crystal  case  functional  remark  Gibbs energy of the product complex relative to the separated reactants (25 °C) [kJ/mol]
acid hydrolysis of the Si–N bond in the silicon nitride cluster model SiF3-N(SiH3)2 by H3O⁺ in aqueous solution  1 further explicit water, etchant at 1 mol/L, associative path  r²SCAN-D4/SMD//B3LYP-D4  this method missed its lab check; with so few waters the separated reactants lie too high, so the etchant seems too reactive  -6.8
Si-O bond cleavage in Si(OH)3-OH by H3PO4 in aqueous solution  6 further explicit waters, etchant at 1 mol/L, associative path  PBE0-D3(BJ)/SMD//B3LYP-D4  this method missed its lab check  10.8
F⁻ attack on a Si(OH)3-Ge(GeH3)3 cluster representing SiGe with Si–Ge bond rupture in aqueous medium  3 further explicit waters, etchant at 1 mol/L, associative path  LC-ωPBE-D3(BJ)/SMD//B3LYP-D4  this method missed its lab check  -47.4
HCl-induced splitting of AlCl2(H2O)-PH2 (AlP model cluster) at its Al–P bond under aqueous conditions  3 further explicit waters, etchant at 1 mol/L, its parts already together, a path on which the metal first binds the new group  PBE0-D3(BJ)/SMD//B3LYP-D4  this method missed its lab check; includes the metal's uptake of water; the metal may hold too few waters  -83.7
HF-induced splitting of In(OH)2(H2O)-AsH2 (InAs model cluster) at its In–As bond under aqueous conditions  6 further explicit waters, etchant at 1 mol/L, a path on which the metal first binds the new group  LC-ωPBE-D3(BJ)/SMD//B3LYP-D4  this method missed its lab check; includes the metal's uptake of water; the metal may hold too few waters  -8.1
the aqueous cleavage of the Ti-N bond of Ti(OOH)(OH)2-NHTi(OH)3 (a cluster model of titanium nitride in peroxide) by H2O2 (keeping its O-O bond)  3 further explicit waters, etchant at 1 mol/L, a path on which the metal first binds the new group  ωB97M-V/C-PCM//B3LYP-D4  this method missed its lab check; includes the metal's uptake of water; the metal may hold too few waters; forms with a further bridge, which can be much lower, were left out  -116.3
reaction of the HF2⁻ anion with Sc(OH)2(H2O)–NHSc(OH)2(H2O) (model compound for ScN) that cleaves the Sc–N linkage in water  3 further explicit waters, etchant at 1 mol/L, a path on which the metal first binds the new group  r²SCAN-D4/SMD//B3LYP-D4  this method missed its lab check; includes the metal's uptake of water; the metal may hold too few waters; forms with a further bridge, which can be much lower, were left out  -199.4
the aqueous cleavage of the Si-O bond of Si(OH)F2-OSiH3 (a cluster model of SiO2) by acid hydrolysis with H3O⁺  4 further explicit waters, etchant at 1 mol/L, associative path  r²SCAN-D4/SMD//B3LYP-D4  this method missed its lab check; probably too high, as the hydronium must stay beside the bond  33.6
aqueous cleavage of the Al-O bond of Al(OH)2(H2O)-OSi(OH)3 (a cluster model of a silicate of Al) by acetic acid  3 further explicit waters, etchant at 1 mol/L, a path on which the metal first binds the new group  ωB97M-V/SMD//B3LYP-D4  this method missed its lab check; includes the metal's uptake of water; the metal may hold too few waters; forms with a further bridge, which can be much lower, were left out  -6.0
aqueous cleavage of the Si-O bond of SiF-O at a corner of the prism Si6O9, on the edge between its two triangles, whose other corners bear H (a cluster model of SiO2) by F⁻  3 further explicit waters, etchant at 1 mol/L, associative path  PBE0-D3(BJ)/SMD//B3LYP-D4  this method missed its lab check  -2.5
rupture of the B–O bond of B(OH)2-OSi(OH)3 (a molecular model of borosilicate glass) by the OH⁻ anion in water  6 further explicit waters, etchant at 1 mol/L, associative path  LC-ωPBE-D3(BJ)/SMD//B3LYP-D4  this method missed its lab check  -16.2
Si-N bond breaking by H2O (NH3-assisted, aqueous, Si3N4 cluster model Si(OH)2F-NHSiH3)  3 further explicit waters, etchant at 1 mol/L, associative path  ωB97M-V/SMD//B3LYP-D4  this method missed its lab check  -20.2